Computed values

FeCo3 (space group I4/mmm) was studied in r2SCAN, where its bulk elastic modulus equals 201 GPa. Cr3FeMo2 (space group R-3m, rhombohedral) was studied in MACE-MPA-0 (machine-learned potential), where its bulk elastic modulus equals 171 GPa.